free-standing rutile (P42/mnm) TiO2(110) slab with 6 cation layers, bare 2×1 supercell of 38 Å² with 1 Hf substituting for Ti, dopants at mid-film; r2SCAN+rVV10 (remark: not checked against measurements); solution energy (taking up monoclinic HfO2 and giving off rutile TiO2) 0.586 eV per Hf; absolute change in vacuum-level offset upon doping 0.22 eV